{"compound": "amorphous In-Ga-Zn-O (In:Ga:Zn = 1:4:1)", "system": "Ga atom (bonded to 5 O at 1.87 to 2.02 Å), defect-free quenched configuration #6", "method": "r²SCAN with semicore states", "remark": "such values missed their lab check; a learned potential made the glass", "⁷¹Ga quadrupole coupling constant (C_Q) [MHz]": -15.8}
{"compound": "V_O with 2 N substituting for 2 adjacent O, near the amorphous La2O3/amorphous SiO2 interface", "system": "depth in a-La2O3 = 1.8 Å, relative to interface 1", "method": "HSE06", "remark": "one site in one model; a metastable level; involves a charge at which two N have bonded as N2 or its anion; a lower electronic state wasn't relaxed; the defect moves or rebonds away from this site; includes a wider rearrangement of the stack; an unsure charge correction; this method missed its lab check", "(+4/+3) charge transition level above the VBM of amorphous La2O3 [eV]": 2.76}
{"compound": "hydroxylated α-cristobalite SiO2(101) (single silanols, 4.9 OH/nm²)", "system": "band of the bend of OH bonded to Si (mixed with the Si-O stretch of OH bonded to Si; motion of the slab's own bonds; the lower in wavenumber of 2 such; one mode per cell) at the reacting site after the step O-Ru(C5H5)* + H2O → O-Ru(OH)* + CpH (earlier: RuCp2 binds at O-H and loses Cp as CpH), A_cell = 1.6 nm²", "method": "PBEsol", "remark": "not checked against measurements; the product may have lower forms", "surface-normal component of the infrared intensity per cell [km/mol]": 79}
{"compound": "tantalum monophosphide (TaP)", "space_group": "I41md", "system": "(100) surface plane, NbAs-type structure, 16.6 Å slab, relaxed in the 1×1 cell, a cut that shares one atomic plane's atoms between the two sides, with Ta and P outermost on both sides, on one of the slab's two faces, for the Ta atom 0.68 Å below the outermost atom", "method": "r2SCAN", "remark": "r2SCAN probably overstates the clean faces' magnetism; the clean faces are a reconstruction, which may need heat to form", "atomic displacement along the outward surface normal from the bulk-truncated position [Å]": -0.76, "displacement parallel to the surface from the ideal bulk site [Å]": 2.04, "Bader effective charge Q [e]": 0.84, "closest Ta-P contact [Å]": 2.4}